DFT results

Compound & Space group & Theory & Energy of formation [eV per atom] \\
\hline
Zr₂VMo₃N₆ & P312 & DFT (LDA) & -1.45 \\